DFT results

[DFT (r2SCAN)] CuAu-I ordered In₀.₅Ga₀.₅As, zinc dopant on a gallium site next to an arsenic vacancy, net charge 0 e, In/Ga ordering on alternate (001) planes, unlike the near-random real alloy (remark: the vacancy's electrons may be shared out unevenly): 2-atom average of the As net atomic charge (Bader) at 4.4 Å from the defect center = -0.69 e, 2-atom average of the In net atomic charge (Bader) at 5.0 Å from the defect center = 0.70 e, atoms-in-molecules (AIM) charge of one gallium atom 5.0 Å from the defect's center = 0.68 e
[DFT (r2SCAN)] zinc-blende GaAs, tantalum dopant on a gallium site, charge state +2: 4-atom average of the As net atomic charge (Bader) at 2.5 Å from the defect center = -0.81 e, 12-atom average of the Ga net atomic charge (Bader) at 4.1 Å from the defect center = 0.67 e